First-principles data

single-layer SnS-type PbSnSe$_2$ with upper Sn/Se and lower Pb/Se atoms, uniform polarization reversal at fixed lattice by DFT (PBEsol) (remark: not checked against measurements) => switching barrier 0.20 meV per 4-atom cell